Simulation summary

| Crystal | System | Theory | Length of its Br-Si bond to the surface (before the kick) [Å] | Bader charge of the kicked Br (before the kick) [e] |
|---|---|---|---|---|
| H-capped Si(111) (one H per first-layer Si) functionalized with 7.8 Br per nm² by displacement of H | recoil ejection of Br from the surface, Br recoil perpendicular to and away from the surface, outermost site, 1 Br–Si surface bond, cell area 1.15 nm², 0 K | DFT (r2SCAN) | 2.23 | -0.64 |